| formula | system | functional | lowest Wiberg bond order from Pt to the ligand's ring N | highest Wiberg bond order from Pt to the ligand's ring N | WBI_min(Pt–OH2) | highest WBI among the Pt–H2O bonds |
|---|---|---|---|---|---|---|
| [Pt(C₂H₃N₃)₂(H₂O)₂]²⁺(aq) | square planar, singlet, ligand bound by 2 ring N, protonated at ring N ×2; ligand, in any protonation state: 1,2,4-triazole | ωB97M-V/SMD//B3LYP-D4 with no outer waters | 0.49 | 0.51 | 0.30 | 0.32 |